First-principles data

MACE-MPA-0 (machine-learned potential) run on Hf₂Ta₃C₅ (hafnium tantalum carbide) (I4/mmm) finished: volume = 11.6 Å³ per atom
PBE run on Li₃PS₂Se₂ (Fmm2) finished: volume = 21.6 Å³ per atom